With transition-state theory on r2SCAN+rVV10, we obtain for Mo(CO)6 adsorbed on HfO2 (amorphous, 6.7 surface F per nm²) (1.19 nm² surface unit cell, gas-phase pressure of 10 Pa) (remark: not checked against measurements; includes a rearrangement of the surface; one patch of a glass that a learned potential made; the slab has a lower form) a log10(equilibrium coverage) of the molecularly adsorbed species at 250 °C, as a fraction of sites and with reactions neglected of -5.1.
Calculations on the reaction O-H* + Ru(EtCp)2 → O-Ru(EtCp)* + EtCpH (Ru(EtCp)2 = bis(ethylcyclopentadienyl)ruthenium) at a full inhibitor layer of (tert-butyl)(dimethylamino)dimethylsilane (bound by SiMe2(tBu)(NMe2) + H* → SiC6H15* + C2H7N; 2.1 per nm²) on amorphous SiO2 with 4.1 OH per nm² (1.45 nm² cell) with optB88-vdW//r2SCAN+rVV10 (remark: not checked against measurements; an unconfirmed saddle; one patch of a glass that a learned potential made; the slab has a lower form) yield an apparent activation energy relative to the separated reactants of 1.10 eV and a barrier height measured from the adsorbed state of 2.23 eV.
With rev-vdW-DF2//r2SCAN+rVV10, we obtain for the reaction Ru(tmm)(CO)3 → Ru(tmm)(CO)2* + CO* (Ru(tmm)(CO)3 = tricarbonyl(trimethylenemethane)ruthenium) at a full inhibitor layer of 2,2,6,6-tetramethyl-3,5-heptanedione (enol) (bound by Hthd → C11H19O2* + ½ H2; 1.7 per nm²) on clean (100)-oriented TiN surface (in-plane cell area 1.78 nm²) (remark: not checked against measurements) a ΔE, separated reactants → adsorbed products of 0.45 eV.
With optB88-vdW//r2SCAN+rVV10, we obtain for the reaction Hf(NMe2)4 → C8H23HfN4* + H* (by C-H scission; Hf(NMe2)4 = tetrakis(dimethylamido)hafnium) at a full inhibitor layer of 1-octanethiol (bound by OctSH → C8H17S* + ½ H2; 6.1 per nm²) on pristine W(110) (in-plane cell area 1.48 nm²) (remark: not checked against measurements; from a constrained structure, not a true saddle) an apparent activation energy relative to the separated reactants of 11.93 eV, a barrier height measured from the adsorbed state of 12.62 eV and a TS energy on the inhibited surface relative to that on the uninhibited surface, each at its best site of 14.85 eV.
With transition-state theory on optB88-vdW//r2SCAN+rVV10, we obtain for tricarbonyl(trimethylenemethane)ruthenium adsorbed on a full inhibitor layer of (dimethylamino)dimethyl(octyl)silane (bound by SiMe2(nOct)(NMe2) → SiC12H28N* + ½ H2; 1.9 per nm²) on pristine Ru(0001) (in-plane cell area 1.57 nm²) (remark: not checked against measurements; it binds more strongly between the inhibitors; with estimated vibrations) an Arrhenius Ea for molecular desorption at 250 °C of 1.06 eV, a log10(k_des/s⁻¹) for molecular desorption at 150 °C of 4.9, a log10(k_des/s⁻¹) for molecular desorption at 250 °C of 7.3 and a log10(k_des/s⁻¹) for molecular desorption at 350 °C of 9.0.
With transition-state theory on rev-vdW-DF2//r2SCAN+rVV10, we obtain for the reaction Ru(tmm)(CO)3 → Ru(CO)3* + tmm* (Ru(tmm)(CO)3 = tricarbonyl(trimethylenemethane)ruthenium) at a full inhibitor layer of 1,2,4-triazole (bound by triazole → C2H2N3* + ½ H2; 5.4 per nm²) on pristine Cu(111) (1.48 nm² surface unit cell, gas-phase pressure of 10 Pa) (remark: not checked against measurements; a lower path may exist; from a constrained structure, not a true saddle; the final products' energy is unknown; the inhibitors move aside, over an unknown barrier; with estimated vibrations) a log10 of the net turnover frequency in s⁻¹ at 150 °C, neglecting competing reactions of -22.8, a log10 of the net turnover frequency in s⁻¹ at 250 °C, neglecting competing reactions of -18.5 and a log10 of the net turnover frequency in s⁻¹ at 350 °C, neglecting competing reactions of -15.6.